{"formula": "tetragonal MnFe4PdNi4", "sg": "P4mm", "case": "Mo atom occupying a Fe lattice site (site 1 of 4), 12.5% Mo-doped", "xc": "PBEsol", "density of electronic states g(E) within roughly 0.4 eV on either side of the Fermi level [states/eV per atom]": 1.022, "spin polarization P close to the Fermi level [%]": -11.62, "net spin magnetization integrated over the cell [μB]": 26.36, "largest atomic spin magnetic moment [μB]": 2.722}